First-principles data

Task: estimate the DFT (r2SCAN) result for Pb₄SnSi (space group P3m1, No. 156) (remark: doubtful: it includes the strain energy of another functional's geometry).
Answer: enthalpy of formation 0.3 eV atom⁻¹

Q: What does DFT-PBEsol give for MnNiC2O6 (space group R-3)?
A: The enthalpy of formation is -1.3 eV atom⁻¹.

Task: estimate the MACE-MPA-0 (machine-learned potential) result for NiPtTa₂Si₂ (space group P2₁/m, No. 11).
Answer: enthalpy of formation -0.7 eV atom⁻¹

Q: What does PBE+U give for Fe₅O₂F₈ (space group P2₁, No. 4)?
A: The enthalpy of formation is -2.4 eV atom⁻¹.

Q: What does DFT-PBEsol give for K2AuF4 (space group C2/m) (started as C2/m)?
A: The enthalpy of formation is -1.9 eV atom⁻¹.

Q: What does DFT-PBEsol give for IrFe2Pt (space group P4/mmm)?
A: The enthalpy of formation is -0.1 eV atom⁻¹.

Q: What does DFT-PBEsol give for TiSnO₂ (space group P6̄, No. 174)?
A: The enthalpy of formation is -2.0 eV atom⁻¹.

Task: estimate the DFT-PBEsol result for Ir₂GeSi (space group P2₁/m, No. 11).
Answer: enthalpy of formation -0.5 eV atom⁻¹

Q: What does RPBE give for CaSc2SnO6 (space group R-3) (remark: doubtful: it includes the strain energy of another functional's geometry)?
A: The enthalpy of formation is -2.6 eV atom⁻¹.

Q: What does DFT-PBE give for VNi15Al4 (space group P4/mmm)?
A: The enthalpy of formation is -0.4 eV atom⁻¹.

Q: What does DFT-PBE give for Nb₄TaN₅ (space group R3̄m, No. 166)?
A: The enthalpy of formation is -0.9 eV atom⁻¹.

Task: estimate the PET-MAD-S 1.6 (machine-learned potential) result for TaMoN₂ (space group Pnnm, No. 58).
Answer: enthalpy of formation -0.8 eV atom⁻¹

Task: estimate the MACE-MPA-0+D3(BJ) (machine-learned potential) result for Zn₄SeTe₃ (space group Pm, No. 6).
Answer: enthalpy of formation -0.4 eV atom⁻¹

Task: estimate the DFT (r2SCAN) result for TiHfSr₂O₆ (space group P4/mmm, No. 123) (remark: doubtful: it includes the strain energy of another functional's geometry).
Answer: enthalpy of formation -3.6 eV atom⁻¹

Q: What does LAK give for SnSiO₄ (space group R3̄m, No. 166) (remark: doubtful: it includes the strain energy of another functional's geometry)?
A: The enthalpy of formation is -2.2 eV atom⁻¹.

Q: What does MACE-MPA-0 (machine-learned potential) give for AgFe (space group Cmmm, No. 65)?
A: The enthalpy of formation is 0.4 eV atom⁻¹.

Task: estimate the SevenNet-0+D3(BJ) (machine-learned potential) result for ScSbSe2Te (space group R3m).
Answer: enthalpy of formation -0.9 eV atom⁻¹

Q: What does DFT-PBE give for ScMn5Sn2C2 (space group I4/mmm)?
A: The enthalpy of formation is -0.1 eV atom⁻¹.

Task: estimate the DFT-PBE result for CaBPF10 (space group P-62m).
Answer: enthalpy of formation -3.0 eV atom⁻¹

Task: estimate the DFT (LDA) result for Ga₅PAs₄ (space group R3m, No. 160) (remark: doubtful: it includes the strain energy of another functional's geometry).
Answer: enthalpy of formation -0.3 eV atom⁻¹

Q: What does DFT-PBEsol give for Ni5Pd (space group P-3m1)?
A: The enthalpy of formation is 0.1 eV atom⁻¹.

Task: estimate the DFT-PBE result for zinc blende VN (remark: doubtful).
Answer: enthalpy of formation -0.9 eV atom⁻¹
As measured, VN (B1, Fm-3m) has a formation enthalpy of -217.3 kJ/mol.

Q: What does SevenNet-0 (machine-learned potential) give for Zn₄GeSiO₈ (space group I4̄, No. 82)?
A: The enthalpy of formation is -1.8 eV atom⁻¹.

Q: What does LAK give for Al₂BiScO₆ (space group I4̄2m, No. 121) (remark: doubtful: it includes the strain energy of another functional's geometry)?
A: The enthalpy of formation is -2.8 eV atom⁻¹.

Q: What does MACE-MPA-0 (machine-learned potential) give for PdCoFe₂ (space group Cmmm, No. 65)?
A: The enthalpy of formation is 0.0 eV atom⁻¹.

Q: What does DFT (LDA) give for Mo₄Se₅Te₃ (space group P3m1, No. 156) (remark: doubtful: it includes the strain energy of another functional's geometry)?
A: The enthalpy of formation is -0.5 eV atom⁻¹.

Task: estimate the DFT (r2SCAN) result for NiPd (space group Pm3̄m, No. 221) (remark: doubtful: it includes the strain energy of another functional's geometry).
Answer: enthalpy of formation 0.1 eV atom⁻¹

Task: estimate the r2SCAN+D3(BJ) result for AlB4N3As2 (space group Cm).
Answer: enthalpy of formation -0.4 eV atom⁻¹

Task: estimate the PET-OMat-S (machine-learned potential) result for Mn₂MgSe₃ (space group Cmcm, No. 63).
Answer: enthalpy of formation -0.6 eV atom⁻¹

Q: What does DFT-PBEsol give for TaNb7N8 (space group Fmm2)?
A: The enthalpy of formation is -1.4 eV atom⁻¹.

Task: estimate the DFT-PBE result for AlNb₄Te₈ (space group F4̄3m, No. 216).
Answer: enthalpy of formation -0.5 eV atom⁻¹

Q: What does AM05 give for Zn₄CdSe₅ (space group I4̄m2, No. 119) (remark: doubtful: it includes the strain energy of another functional's geometry)?
A: The enthalpy of formation is -0.6 eV atom⁻¹.